Computed values

Pd$_{14}$CuAu (Amm2) by r2SCAN meta-GGA -> N(E$_{F}$) including spin-orbit coupling 1.19 per eV per atom
PuMg$_{2}$As$_{2}$ (P$\bar{3}$m1) by r2SCAN meta-GGA -> N(E$_{F}$) including spin-orbit coupling 0.40 per eV per atom
MnPt12Cu3 (P4/mmm) by r2SCAN meta-GGA -> N(E$_{F}$) including spin-orbit coupling 0.82 per eV per atom, cohesive energy with SOC 5.01 eV atom⁻¹
Ca$_{5}$PdAu$_{2}$ (Pbam) by r2SCAN meta-GGA -> N(E$_{F}$) including spin-orbit coupling 0.54 per eV per atom